DFT results

HSEsol run on Ge15Si3Se28S8 (C2) finished: formation energy per atom = -0.37 eV/atom
r2SCAN run on Mg5B6O2 (R-3m) finished: shear modulus G = 124 GPa, tensile modulus = 294 GPa